Calculated properties

DFT-PBE gives CrReS6 (P4/m) (at 20 GPa) a near-Fermi-level density of states (DOS, window half-width ≈ 0.2 eV) of 0.390 states/eV per atom.
DFT-r2SCAN gives ordered Sn0.125Si0.375Ge0.5 (P-4m2) (+1.6% [001] uniaxial strain) a lowest zone-center optical phonon frequency (negative if imaginary) of 62.75 1/cm.
DFT-PBE predicts that ordered BaSc2Hf0.5Zr0.5O6 (Pm) (at 8 GPa) has a calculated Eg of 3.50 eV.
DFT-PBEsol predicts that calcium bromide (Pnnm) (lattice fixed to that of CaCl2) has a G_Hill of 8.54 GPa, an aggregate Young's modulus Y (VRH) of 24.16 GPa, a Poisson's ratio (Hill) of 0.414, a vL (polycrystal) of 3.816 km s⁻¹ and an isotropic aggregate VS of 1.462 km s⁻¹.